[HSE06] HgCd4S2TeSe2 (Cm, No. 8) (remark: doubtful: it includes the strain energy of another functional's geometry): ΔH_mix relative to Cd4HgS2Se3 (Cm) and Cd4HgS2Te3 (Cm) = 8.846 meV atom⁻¹